Computed values

formula, space group, case, method, "me* (HSE06, lightest direction) [mₑ]", effective mass m* of electrons along the axis of largest mass from the HSE06 hybrid functional [mₑ], HSE06 electron DOS mass [mₑ], assured electron density-of-states effective mass (HSE06) [mₑ], HSE06 Fermi surface complexity factor for electrons, assured electron complexity factor (HSE06)
RhSbSe, #198, carriers: electrons, "a calculation of masses (PBEsol's bands fitted to HSE06's, with spin-orbit coupling)", 1.62, 1.62, 2.96, 2.96, 2.5, 2.4